GGA-PBE gives Sr3TiMoO7 in I4mm a calculated VBM–CBM gap of 0.0 eV.
r2SCAN meta-GGA gives Rb3ScCl6 in Fm-3m a calculated VBM–CBM gap of 4.6 eV.